DFT results

GaBAl3N5 (No. 8)
functional: PET-OMat-S (machine-learned potential)
remark: doubtful: the cell and its end members may not have kept one structure
ΔH_mix relative to Ga2Al3N5 (Imm2) and B2Al3N5 (Imm2): 35.55 meV atom⁻¹